Calculated properties

| Formula | Symmetry | Method | Result |
|---|---|---|---|
| Ta2WRu | P4/mmm | DFT-PBEsol | resistivity at 300 K of a square wire 8 nm wide 32.1 μΩ cm |
| ordered Cd0.5Zn0.5S2C2N2 | C2 | DFT (r2SCAN) | magnetic moment 0.00 μB/atom |